- rhombohedral Hf2Ti2CN3 (space group R3m), neutral C vacancy (VC), 32-atom supercell: DFT-PBEsol density of states within about 0.4 eV of the Fermi level 0.355 states/eV per atom
- orthorhombic AlBNP (space group Pmm2): DFT-PBEsol density of states within about 0.4 eV of the Fermi level 0.178 states/eV per atom
- Nb2Mo2Ge3Si5 (space group Amm2), neutral Ge vacancy (site 3 of 3), 36-atom cell: DFT-r2SCAN density of states within about 0.4 eV of the Fermi level 0.360 states/eV per atom
- ε-Au3In, Ga incorporated on the In sublattice (GaIn), 12.5% Ga-doped: DFT-r2SCAN density of states within about 0.4 eV of the Fermi level 0.286 states/eV per atom
- rhombohedral SrAg4Sb2 (space group R-3m): DFT (LDA) density of states within about 0.4 eV of the Fermi level 0.155 states/eV per atom
- trigonal ZrTaNb2N4 (space group P3m1), -2.4% biaxial strain in the (0001) plane: DFT (LDA) density of states within about 0.4 eV of the Fermi level 0.227 states/eV per atom
- monoclinic Ti2TaMoC4 (space group Cm): DFT-r2SCAN density of states within about 0.4 eV of the Fermi level 0.341 states/eV per atom
- tetragonal V4Zn5 (space group I4/mmm), In incorporated on the Zn sublattice (In(Zn)) (8-fold site), 10% In-doped: WC (remark: doubtful: the average over energy may be far from the value at the Fermi level itself, and can even change the other way) density of states within about 0.4 eV of the Fermi level 0.610 states/eV per atom
- WTiMo2Te8 (space group Pmm2), neutral Te vacancy (next to 1 Mo and 2 Ti), 24-atom cell: DFT (LDA) density of states within about 0.4 eV of the Fermi level 0.262 states/eV per atom
- tetragonal MoFeGa2Ge2 (space group P-4m2): AM05 density of states within about 0.4 eV of the Fermi level 0.662 states/eV per atom, spin polarisation near the Fermi level -30.77 %, largest spin moment on one atom 1.730 μB
- tetragonal Ni2Zn2SbAs (space group P4mm), Ga incorporated on the As sublattice (GaAs), 1 of 4 replaced: DFT-PBEsol density of states within about 0.4 eV of the Fermi level 0.374 states/eV per atom
- pyrite-type NiS2 (space group Pa-3), Sn incorporated on the Ni sublattice (SnNi), 1 of 8 replaced: DFT-PBE density of states within about 0.4 eV of the Fermi level 0.681 states/eV per atom
- orthorhombic CoNi4Si10 (space group Immm): DFT-PBE (remark: doubtful: the average over energy may be far from the value at the Fermi level itself, and can even change the other way) density of states within about 0.4 eV of the Fermi level 0.238 states/eV per atom
- trigonal CaZn2Sb2 (space group P-3m1), As incorporated on the Sb sublattice (AsSb), 1 of 12 replaced: DFT-PBEsol density of states within about 0.4 eV of the Fermi level 0.064 states/eV per atom
- monoclinic Ta5NbN3 (space group Cm), P incorporated on the N sublattice (PN) (site 2 of 2), 1 of 9 replaced: AM05 density of states within about 0.4 eV of the Fermi level 0.414 states/eV per atom
- orthorhombic Hf3Zr2N5 (space group Immm): DFT-PBEsol density of states within about 0.4 eV of the Fermi level 0.301 states/eV per atom
- Ti4C3N (space group R-3m), Cl substituting for N, 1 in 4: DFT-PBE density of states within about 0.4 eV of the Fermi level 0.274 states/eV per atom
- Be4PdZn (space group F-43m), Ni substituting for Zn, 1 in 4: DFT-PBE density of states within about 0.4 eV of the Fermi level 0.182 states/eV per atom
- Ti2TaVO8 (space group P1): DFT-PBEsol density of states within about 0.4 eV of the Fermi level 0.360 states/eV per atom, spin polarisation near the Fermi level 83.04 %, largest spin moment on one atom 1.589 μB
- monoclinic CoPdTe4 (space group P2/m), neutral B in an interstitial position (B(i)), -1.6% biaxial epitaxial strain on (001), i.e. {10-10} of the hexagonal parent, 24-atom simulation cell: DFT-PBE density of states within about 0.4 eV of the Fermi level 0.473 states/eV per atom
- ReO3-type MoO3 (space group Pm-3m): DFT-r2SCAN density of states within about 0.4 eV of the Fermi level 0.136 states/eV per atom
- Zr2VN3 (space group P-3m1): DFT-PBE (remark: doubtful) density of states within about 0.4 eV of the Fermi level 0.531 states/eV per atom
- cubic Y3ScCu4 (space group Im-3m): revPBE density of states within about 0.4 eV of the Fermi level 0.766 states/eV per atom
- cubic FeNiAl2 (space group Fm-3m): DFT-PBEsol density of states within about 0.4 eV of the Fermi level 0.564 states/eV per atom, largest spin moment on one atom 0.011 μB